DFT results

| Formula | Symmetry | Theory | Result |
|---|---|---|---|
| LaTi11O20 | P-1 | r²SCAN+U | electron occupation of the 2p subshell per oxygen atom 5.0; barycentre of the filled part of the O 2p band referenced to the valence band edge E_v -5.14 eV |
| NaCo(CO3)(PO4) | P2_1 | r²SCAN+U | largest local spin moment inside an integration sphere 1.18 μB; energy by which the best altermagnetic configuration is favored over the best non-altermagnetic one -3.2 meV per magnetic atom |
| Ba4N2ClF | R-3m | r²SCAN+rVV10 | average net Bader charge per Ba atom 1.36 e; average net Bader charge per N atom -1.86 e; average net Bader charge per Cl atom -0.85 e; average net Bader charge per F atom -0.90 e |
| Cs2LaTa6O3Br15 | P-31c | r²SCAN+rVV10 | electron occupation of the 5p subshell per cesium atom 6.0; barycentre of the filled part of the Cs 5p band referenced to the valence band edge E_v -7.96 eV; electron occupation of the 5d subshell per lanthanum atom 1.1; barycentre of the filled part of the La 5d band referenced to the valence band edge E_v -3.68 eV; electron occupation of the 4f subshell per lanthanum atom 0.2; barycentre of the filled part of the La 4f band referenced to the valence band edge E_v -2.95 eV |
| CuIrF6 | C2/c | r²SCAN+U | mean Cu Bader volume 8.9 Å3; mean Ir Bader volume 11.9 Å3; mean F Bader volume 12.7 Å3 |
| Sr5Mg4Zn | P4/mmm | DFT (r2SCAN) | electron occupation of the 3d subshell per zinc atom 10; band center ε_3d − E_F of occupied Zn states -7.11 eV |
| Am4CmN5 | I4/m | DFT (r2SCAN) | total moment μ_tot 31 μB per formula unit; J_s 2.30 T; spin polarisation at the Fermi level 100 % |
| Ca2MgPt3Al4 | P-4m2 | DFT (r2SCAN) | average net Bader charge per Ca atom 1.41 e; average net Bader charge per Mg atom 1.49 e; average net Bader charge per Pt atom -3.19 e; average net Bader charge per Al atom 1.32 e |
| BaZnV2O7 | P2_1/c | DFT (r2SCAN) | volume per atom 14.2 Å^3/atom |
| K2CdTl3 | Cm | DFT (r2SCAN) | calculated bandgap energy 0.00 eV |
| CsRhS2 | R-3m | DFT (r2SCAN) | valence-band separation E_v1 − E_v2 0.45 eV |
| Ba2Sr3Ga5Sn | P-6m2 | DFT (r2SCAN) | single-crystal elastic constant C11 67.0 GPa; single-crystal elastic constant C12 26.1 GPa; single-crystal elastic constant C13 19.3 GPa; single-crystal elastic constant C33 71.8 GPa; single-crystal elastic constant C44 27.7 GPa |
| Li4SmTb3Se8 | R-3m | r²SCAN shifted to the HSE06 gap | long-wavelength refractive index 2.49; high-frequency relative permittivity 6.19; 589 nm refractive index 2.68; zero-frequency electronic birefringence Δn(0) 0.111; optical anisotropy Δn (589 nm) 0.153; lowest photon energy with direct absorption coefficient α_dir ≥ 1 μm⁻¹ 3.33 eV |
| Y3Bi2Te | P-3m1 | r²SCAN+rVV10 | bare intraband plasma frequency ħω_p 3.69 eV; minimum unscreened ħω_p over polarizations 3.41 eV; lowest volume plasmon energy E_p 15.25 eV; solar absorptance α_s (opaque) 61 %; visible transmittance T_vis at a film thickness of 10 nm 36 %; hyperbolic spectral bandwidth Δ(ħω) 0.00 eV |
| La2ScCrS6 | P2_1/c | DFT (r2SCAN) | electric field gradient V_zz at La -7.22 ×10²¹ V/m²; asymmetry parameter η of the La EFG tensor 0.19; magnitude of the La quadrupole coupling constant 36.0 MHz; maximum lanthanum nuclear quadrupole resonance (NQR) frequency 7.68 MHz; electric field gradient V_zz at Sc 1.39 ×10²¹ V/m²; asymmetry parameter η of the Sc EFG tensor 0.58 |
| Ir4Pt | Immm | DFT (r2SCAN) | mean Ir Bader volume 14.3 Å3; mean Pt Bader volume 14.7 Å3 |